Compound; Symmetry; Case; Method; Result
NaCaGaNF; P4/nmm, #129; -; r2SCAN meta-GGA; volume 15 Å³/atom
Lu2Mo2O7; I41/a, #88; element: Lu; harmonic phonons (r2SCAN+U, with PBEsol+U's Born charges); "root-mean-square displacement of Lu along one axis at 0 K by r2SCAN+U 0.0368 Å; root-mean-square displacement of Lu along one axis at 298 K by r2SCAN+U 0.104 Å"
Sc2ZrS5; C2/m; -; a learned potential, at 300 K with vibrations, on a structure that the potential relaxed and DFT didn't; volume at 300 K with vibrations by a learned potential 22.11 Å³ per atom
Cs3Rb5(SeH)4I4; R3m, #160; -; r2SCAN+rVV10; formation energy -1.2 eV/atom